| Compound | Space group | System | Theory | Remark | Result |
|---|---|---|---|---|---|
| BiLa2O5 | C2, No. 5 | neutral O vacancy defect (Vac_O) (site 4 of 5), 32 atoms/cell | hybrid DFT (HSE06) | - | calculated widest gap near the Fermi level 2.573 eV; calculated gap between filled and empty levels 2.573 eV |
| CoTi | Pnma, No. 62 | (100) face, 13.0 Å thick film | r²SCAN+rVV10 | - | density of states within about 0.2 eV of the Fermi level 0.787 states/eV per atom |
| Hf3Zr2Nb2N7 | R3m | Sn substituting for Hf (site 2 of 3), 16.7% Sn | DFT (r2SCAN) | - | density of states within about 0.4 eV of the Fermi level 0.290 states/eV per atom |
| Ni3Ti2Si4 | P2_1/c, No. 14 | - | r²SCAN-L | - | density of states within about 0.4 eV of the Fermi level 0.469 states/eV per atom |
| Pd2Nb | Immm, No. 71 | (010) face, 5.9 Å thick film | hybrid DFT (HSE06) | - | calculated band gap 0.00 eV |
| La3Ga2Ge4 | C2/m | (110) surface, 12.0 Å film | DFT (PBEsol) | - | surface energy 0.86 J/m2 |
| Cu8Au2Ge | C2/m, No. 12 | (100) face, 12.6 Å thick film | hybrid DFT (HSE06) | - | density of states within about 0.2 eV of the Fermi level 0.250 states/eV per atom |
| Cu3AsS4 | P-43m | Sc substituting for Cu, 1 in 12 | PET-OMat-S (machine-learned potential) | - | substitution energy -2.85 eV |
| Co2CuAl2 | R-3m | Ga substituting for Co, 1 in 14 | r²SCAN+rVV10 | doubtful | net spin moment of the cell 19.61 μB |
| NiCoFeMn | P3m1, No. 156 | (11-20) face, 6.1 Å thick film | hybrid DFT (HSE06) | doubtful | work function 3.60 eV |
| Zn6Ti | R-3m, No. 166 | (0001) face, 6.9 Å thick film | DFT (r2SCAN) | - | work function 4.01 eV |
| CuGaW2O8 | C2/c | neutral O vacancy (next to 1 Ga and 1 W), 48-atom cell | DFT (r2SCAN) | - | calculated widest gap near the Fermi level 0.726 eV; calculated gap between filled and empty levels 0.726 eV |
| RuW2Ta3 | P4/mmm, No. 123 | (110) face, 9.0 Å thick film | r²SCAN+SOC | - | density of states within about 0.2 eV of the Fermi level 0.730 states/eV per atom |
| V5Se4 | I4/m, No. 87 | Au at the vanadium position (Au_V) (12-fold site), 1 out of 15 | DFT (PBEsol) | - | substitution energy 2.14 eV |
| Fe5Si | Cmmm, No. 65 | - | N12 | - | net magnetic moment 1.45 μB/atom |
| PbBiHgHf6 | P-6, No. 174 | - | HISS | - | calculated band gap 0.00 eV |
| AlIn2Te4 | I-42m, No. 121 | (101) face, 5.7 Å thick film | DFT (PBEsol) | - | calculated band gap 0.00 eV |
| La2AlSi | Pmc21 | Ge substituting for Si, 1 in 8 | DFT (LDA) | doubtful: it includes the strain energy of another functional's geometry | substitution energy -0.28 eV |
| NiCo2W | I-4m2, No. 119 | neutral Co-on-W antisite (Co_W), 36 atoms/cell | BEEF-vdW | - | density of states within about 0.4 eV of the Fermi level 1.033 states/eV per atom; spin polarisation near the Fermi level -39.83 %; net spin moment of the cell 16.89 μB; largest spin moment on one atom 1.901 μB |
| V4GeSiN2 | P-6m2 | neutral V vacancy (site 2 of 2), 32-atom cell | DFT (PBEsol) | - | density of states within about 0.4 eV of the Fermi level 0.704 states/eV per atom |
| ZnGeO3 | Pnma, No. 62 | (100) face, 7.6 Å thick film | vdW-DF-C09 | doubtful: it includes the strain energy of another functional's geometry | surface energy 1.65 J/m2 |
| Zr4ZnGa | I422 | - | rev-vdW-DF2 | - | density of states within about 0.4 eV of the Fermi level 0.991 states/eV per atom |
| TaHf2SSe5 | P3m1, No. 156 | neutral Se vacancy defect (Vac_Se) (site 5 of 5), 36 atoms/cell | r²SCAN+D3(BJ) | - | density of states within about 0.4 eV of the Fermi level 0.358 states/eV per atom |
| GaZn2Ti3 | Cmmm, No. 65 | (100) face, 7.9 Å thick film | vdW-DF2 | doubtful: it includes the strain energy of another functional's geometry | surface energy 1.31 J/m2 |
| Bi2Mg | C2/m, No. 12 | - | vdW-DF3-opt2 | - | density of states within about 0.2 eV of the Fermi level 0.416 states/eV per atom |
| Al2Ta3 | P4/mbm, No. 127 | (100) face, 6.9 Å thick film | HISS+SOC | - | work function 4.34 eV |
| Co2Y3 | - | slab model of the (0001) surface, ~12 Å thick | hybrid DFT (HSE06) | - | work function 2.52 eV |
| AgCuCs4As2 | C2/m, No. 12 | - | MS-PBEl | - | formation energy -0.32 eV/atom |
| BiAsSe3 | - | neutral As-on-Se antisite (As_Se) (next to 3 As and 3 Bi) in a sheet, 45 atoms/cell | DFT (r2SCAN) | - | work function 5.83 eV |
| Sn4VSe10 | C2/m, No. 12 | ultrathin sheet, 2 monolayers | WC | doubtful: the cells may differ in a second way, such as a distortion that only some of them made, so their differences needn't come from the stated change | density of states within about 0.2 eV of the Fermi level 0.244 states/eV per atom; spin polarisation near the Fermi level 51.65 %; largest spin moment on one atom 0.725 μB |
| PdCaAs2 | Cmcm, No. 63 | (001) face, 6.9 Å thick film | MS-B86bl | - | density of states within about 0.2 eV of the Fermi level 0.494 states/eV per atom |
| MnSn2Te4 | C2/m, No. 12 | (100) face, 13.5 Å thick film | HSE12 | - | net magnetic moment 0.62 μB/atom |